{"compound": "MnHfO3", "space_group": "R-3", "method": "r²SCAN+U", "overpotential of oxygen evolution [V]": 0.54, "free energy of the step from OH to O [eV]": 1.77, "free energy of adsorbed OH [eV]": 0.93, "distance from 1.6 eV of the free energy of the step from OH to O [eV]": 0.17}
{"compound": "monoclinic Y₂HfO₅", "space_group": "#15", "method": "r²SCAN", "shear modulus [GPa]": 47, "Young's modulus [GPa]": 121}